Simulation summary

* a-InGaZnO4 cooled at a rate of 270 × 10¹² K/s, O atom (bonded to 2 In and 1 Ga at 1.92 to 2.21 Å), pristine, quenched model 4: r2SCAN (remark: such values missed their lab check; a learned potential made the glass; the sign means little, as η is near 1) quadrupole coupling C_Q of ¹⁷O 5.02 MHz, field-gradient asymmetry η 0.99